DFT results

When the gas-phase formation of PtHCl(CO)2 and BH2Cl from PtCl2(CO)2 and BH3 via ligand exchange is calculated with ωB97X-D3(BJ), the reaction entropy at 298 K and 1 bar is 27.8 J/(mol K) and the zero-point contribution to the reaction enthalpy is 3.9 kJ/mol.
We ran ωB97X-D3(BJ) on the gas-phase reaction CoCp(CO) + SiH3OH → CoH(OSiH3)Cp(CO) (second reactant: a molecular model of a lone silanol, in its smallest model; surface modeled: silica) and found that its reaction entropy at 298 K and 1 bar is -188.5 J/(mol K) and its zero-point contribution to the reaction enthalpy is 4.3 kJ/mol.
We ran ωB97X-D3(BJ) on the gas-phase reaction Hf(N(CH3)2)3Cp + SiH(NH2)3 → HfH(N(CH3)2)2Cp + Si(NH2)3(N(CH3)2) (second reactant: a molecular model of a hydride on nitride; surface modeled: silicon nitride) and found that its reaction entropy at 298 K and 1 bar is -7.8 J/(mol K) and its zero-point contribution to the reaction enthalpy is 0.8 kJ/mol.
When the gas-phase ligand exchange Ru(C2H5)Cp(CO)2 + BH3 → RuHCp(CO)2 + BH2CH2CH3 is calculated with ωB97X-D3(BJ), the reaction entropy at 298 K and 1 bar is 37.8 J/(mol K) and the zero-point contribution to the reaction enthalpy is 1.6 kJ/mol.